First-principles data

DFT (PBEsol) gives diffusion of the pair of substitutional W and a vacancy on Ni sites along the Σ5 (310)[001] symmetric tilt grain boundary in CsCl-type NiAl (remark: not checked against measurements) a ΔE_seg (reference: same defect in bulk NiAl, negative = segregation favored) of -1.20 eV.
DD-PBE0 on HSE06 geometries predicts that a Mg substitutional on Si in 3C-SiC (F-43m, no. 216) (3C polytype, charge +1, spin 3/2, about Td symmetry, nucleus: Si with 4 C at 1.88 to 1.89 Å, 3.42 Å from the atom with the most spin, mean of 12 alike) (remark: the isotropic part lacks core polarization) has a ²⁹Si Fermi contact term of 1.39 MHz and a silicon-29 dipolar hyperfine coupling constant (A∥ − A_iso)/2 of -0.10 MHz.
HSE06 + transition-state theory with r2SCAN prefactors predicts that an interstitial N2 molecule in amorphous Ga-Zn oxide (Ga:Zn = 5:1) (mean over sites beside voids) (remark: a learned potential made the glass; not checked against measurements; a lower hop is often missed; one hop doesn't show how mobile it is) has a lg of the lowest-barrier N2 hop rate in s⁻¹ at 100 °C and charge 0 of -12.4, a lg of the lowest-barrier N2 hop rate in s⁻¹ at 250 °C and charge 0 of -5.3 and a lg of the lowest-barrier N2 hop rate in s⁻¹ at 400 °C and charge 0 of -1.4.
LAK on r2SCAN geometries gives an O atom (bonded to 1 Ga and 3 Zn; 3.53 Å from the defect) at interstitial H (charge +1; as a hydroxyl; nearest metals Ga at 2.5 Å, In at 2.6 Å, In at 2.7 Å, Ga at 2.9 Å and Zn at 3.0 Å) in amorphous In-Ga-Zn-O (In:Ga:Zn = 1:1:2) (remark: such values missed their lab check; a learned potential made the glass; the sign means little, as η is near 1) a C_Q(¹⁷O) of 3.39 MHz.
harmonic transition-state theory on rev-vdW-DF2 gives N2H4(a) → NH2NH(a) + H(a) on the Ru(0001) surface with a preadsorbed fluorine density of 11.8 atoms/nm² (1.02 nm² cell) (remark: this method missed its lab check on clean surfaces' barriers; the barrier may be too high, as the path starts above the reactants' lowest state; any barrier to entering the layer is left out) a log₁₀ of the reaction probability per gas-surface collision at 300 °C, without blocking by the layer of 0.0.
RPBE//rev-vdW-DF2 gives the reaction Rh(C2H4)2(acac)* → Rh(CH3C(O)CHC(CH2)O)(C2H4)2* + H* on Rh(111) precovered with 6.4 CH3 per nm² (1.57 nm² cell, acac: acetylacetonate) (remark: the barrier may be too high, as the path starts above the reactants' lowest state; the reactant is unbound in this method, so this means little) an ETS − EIS, with the adsorbed reactant as initial state of 2.74 eV.
HSE06 + one-dimensional multiphonon theory predicts that a native O interstitial in o-HfO2 (Pca2_1, no. 29) (net spin 1 μB at charge -1 and 0 μB at charge -2) (remark: one charge is never the lowest (negative U); from an extrapolated curve; near or past the s-wave limit, so it only shows fast capture; depends on where the coupling is taken; such values missed their lab check badly, and real capture can be far faster) has a direct non-radiative multiphonon capture cross-section for holes at room temperature, defect initially in charge state -2 of 1.1e-13 cm², a direct non-radiative multiphonon capture cross-section for holes at 150 K, defect initially in charge state -2 of 1.8e-13 cm², a direct non-radiative multiphonon capture cross-section for holes at 450 K, defect initially in charge state -2 of 8.7e-14 cm², a nonradiative hole capture coefficient at room temperature, direct multiphonon emission, for a centre initially in charge state -2 of 6.9e-07 cm³/s and an Ea(σp) near 300 K, q = -2 before capture of -0.02 eV.
r2SCAN + T-matrix and Boltzmann transport predicts that an interstitial C atom in magnesium oxide (MgO) (charge +4, no free-carrier scattering, 1e20 defects/cm³) (remark: this method missed its lab check on dopants that give free carriers; the defect's scattering is probably a little low) has a reduction in lattice thermal conductivity at room temperature of 39 % and an increase in inverse thermal conductivity at room temperature of 12 m K/kW.
ωB97M-V//ωB97X-D3(BJ) predicts that the gas-phase dissociation Co(C2Me2)(CO)2(NO)⁺ → Co(C2Me2)(CO)2 + NO⁺ (C2Me2: 2-butyne) (remark: not checked against measurements; spin-contaminated) has a reaction energy for dissociation at 0 K of 3.61 eV.
r2SCAN+rVV10 on rev-vdW-DF2 geometries predicts that an ordered monolayer of the silanetriol C6H8O3Si (O-H* + R-Si(OH)3 → O-Si(OH)2R* + H2O, R = phenyl) on hydroxylated alpha-phase Al2O3 (1-102) carrying terminal OH at 4.1 nm⁻² and bridging OH at 4.1 nm⁻² (4.11 molecules per nm², 2 per cell) (remark: this kind of calculation missed its lab check; such changes were mostly too negative; the silanes aren't cross-linked; protons moved, so the layer isn't quite the equation's product) has a WF shift vs. uncoated substrate (flat-band vacuum-level step) of -0.13 eV.
r2SCAN+rVV10 gives a surface Zn atom (bonded to 3 F and O, and to Cl of the adsorbate; 1.3 Å below the adsorbate-free surface's top heavy atom) beside reacted AlMe2Cl (split into C2H6Al (on F, O and Zn) and Cl (on Zn)) on fluorinated w-ZnO(10-10), 11.9 F nm⁻² (coverage 0.75 per nm²) (remark: the surface is metastable, as it has a lower form; other products may be lower) a shortest Zn–F bond length of 1.94 Å, a largest bond length d(Zn–F) of 2.10 Å, a bonded Zn–O distance of 2.03 Å and a distance from surface Zn to the bonded Cl atom of the adsorbate of 2.29 Å.
RPBE gives O diffusion along the Σ19 (116)[1-10] symmetric tilt grain boundary in bcc Mo (remark: the same calculation in r2SCAN missed its lab check) an O interstitial migration barrier along [1-10] of 0.69 eV and an O interstitial migration barrier along [33-1] of 2.47 eV.
rev-vdW-DF2 gives the splitting of surface-bound SiCl4 into adsorbed SiCl3 and one chlorine adatom on the silicon-terminated (110) face of Mo3Si precovered with 8.9 carbon atoms per square nanometer (1.35 nm² cell) (remark: the surface itself rearranges; may include a further rebuilding of the surface; a lower path may have been missed) a Si-Cl bond length in the transition state (breaking bond) of 2.13 Å, a magnitude of the TS imaginary frequency with the slab atoms held fixed of 100 cm-1, a Q_ads^TS (Bader, net) of -0.20 e and a zero-point energy correction to the forward activation energy of -0.02 eV.
RPBE gives a single Ti adatom on Ti(0001) with 1.5% in-plane biaxial tension (remark: the same calculation in r2SCAN+rVV10 missed its lab check on metal adatoms) a ΔE_ads from the free atom (negative = exothermic) of -4.020 eV.
RPBE//rev-vdW-DF2 predicts that the reaction ScCp3* → Sc(cyclo[CCHCHCHCH])Cp2* + H* on Sc/Si-terminated ScSi(010) (axes c < a < b) has an energy of the activated complex relative to the reactant in the gas phase of 0.48 eV.
G0W0@ωB97X-D3(BJ)//ωB97X-D3(BJ) gives gaseous In(SiCl3)Cl2 (name: dichloro(trichlorosilyl)indium) (remark: not checked against measurements) an EB of occupied level 8 (numbered from the HOMO, degenerate levels grouped) of 15.2 eV, an EB of occupied level 9 (numbered from the HOMO, degenerate levels grouped) of 18.3 eV, an EB of occupied level 10 (numbered from the HOMO, degenerate levels grouped) of 23.9 eV, an EB of occupied level 11 (numbered from the HOMO, degenerate levels grouped) of 24.5 eV, an EB of occupied level 12 (numbered from the HOMO, degenerate levels grouped) of 25.9 eV and an EB of occupied level 13 (numbered from the HOMO, degenerate levels grouped) of 26.0 eV.
optB86b-vdW on r2SCAN geometries predicts that Ag diffusion via vacancies in Sc-Al compound ScAl (Pm-3m, no. 221) (on Sc's site, paired with a vacancy of Sc) (remark: the same calculation in r2SCAN missed its lab check; the whole cell distorts, so it may depend on the cell's size; an upper bound) has an activation energy for diffusion with a frozen-in vacancy concentration of 1.45 eV.
r2SCAN with half a core hole predicts that the mean spectrum of 8 random O atoms in amorphous In-Ga mixed oxide with a molar In-to-Ga ratio of 1:5 (defect-free, quenched sample 2, 1 eV broadening, energy scale calibrated to ZnO's measured peak) (remark: such values missed their lab check; a learned potential made the glass) has an O K-edge absorption threshold (taken at a cross-section of 0.25 Mb) of 532.59 eV, a normalized first moment of the O K-edge XAS spectrum over 528–548 eV of 539.25 eV, a X-ray absorption peak energy Ep (O K edge, 1st of 2 peaks) of 534.9 eV and an O K-edge absorption peak energy (2nd of 2 peaks) of 539.0 eV.
DFT (r2SCAN) gives copper at the coincidence-lattice interface between the (111) face of Ir and the (0001) face of Ti (one solute atom per 1.02 nm², matched at 16:13 surface cells, rotated by 13.9°, Ti strained by 2.7% and 2.7%) (remark: not checked against measurements; an idealized interface, with no sites tried inside the Ti; the interface's composition is only metastable; a lower structure may exist; the conductor would break within itself first) an E_seg^FS (solute on the Ti fracture surface vs. substitutional in bulk Ir, negative if bound) of -0.03 eV.
r2SCAN ΔSCF gives a F substitutional on O complexed with Si on the Hf site in HfSiO4 (I4_1/amd, no. 141) (charge +1, atom: Si with 5 O at 1.70 to 1.99 Å and 1 Si at 2.55 Å, part of the defect) (remark: such values missed their lab check; the frozen core may make Si's shifts 10 to 20% too large) a change in silicon 2p binding energy from its perfect-crystal value of 2.69 eV, an initial-state contribution to the Si 2p core-level shift relative to the perfect crystal of 2.91 eV and a final-state relaxation contribution to the Si 2p BE shift from the perfect-lattice value of -0.22 eV.
r2SCAN+rVV10 gives the reaction O-Zr(NEtMe)(OH)2* + H2O → O-Zr(OH)3* + HNEtMe (co-reactant's ligand exchange; following O-H* + Zr(NEtMe)4 → O-Zr(NEtMe)3* + HNEtMe and then O-Zr(NEtMe)3* + H2O → O-Zr(NEtMe)2(OH)* + HNEtMe and then O-Zr(NEtMe)2(OH)* + H2O → O-Zr(NEtMe)(OH)2* + HNEtMe; the grafted Zr is bonded to one O and one OH of the surface) on α-cristobalite SiO2(101) slab with 4.9 single Si–OH groups per square nanometer of surface (1.63 nm² cell) an E_HOMO (slab, vs. vacuum, after reaction, any gas product removed) of -7.67 eV, an E_LUMO − E_vac of the slab after reaction, with any gaseous byproduct removed of -1.28 eV and a μ_after − μ_before for the surface in this step (per cell, outward component, without any gaseous product) of -0.09 e Å.
LAK on r2SCAN geometries gives an O atom (bonded to 2 In, 1 Ga and 1 Zn; 3.98 Å from the defect) at an O vacancy holding one H (charge -1; as H on metal; the missing O was bonded to 1 In, 1 Ga and 2 Zn; nearest metals Ga at 1.7 Å, Zn at 1.9 Å, In at 2.1 Å, Zn at 2.2 Å and Zn at 3.4 Å) in InGaZnO4 (amorphous, quench rate = 270 K/ps) (remark: such values missed their lab check; a learned potential made the glass; metals trap two of the electrons, and in HSE06 such forms are almost never as stable as charge +1; the sign means little, as η is near 1) a C_Q(¹⁷O) of 2.69 MHz.
DD-PBE0 on HSE06 geometries predicts that a Ru substitutional on Zr in m-ZrO2 (charge +1, spin 3/2, about C1 symmetry, nucleus: Zr with 7 O at 2.05 to 2.33 Å, 3.37 Å from the atom with the most spin) (remark: hardly checked against measurements for such a metal; the isotropic part is numerically unsure by about 3 MHz; the isotropic part lacks core polarization) has an a_iso(⁹¹Zr) of -4.72 MHz.
PBEsol on r2SCAN+rVV10 geometries gives a shorted metal-ferroelectric-metal structure of Pca2_1 Hf0.5Zr0.5O2(111) with Ru(0001) as top and bottom electrodes (6 cation planes thick, ordered alloy, hcp Ru strained to fit the film, abrupt single-domain model, polarization counted from cubic fluorite, with Mo in place of all the outermost cations and 1 O added for each outermost cation at its top interface, polarized away from the top interface) (remark: not checked against measurements) an Ez in the film (+z along the out-of-plane polarization) of -2.3 MV/cm.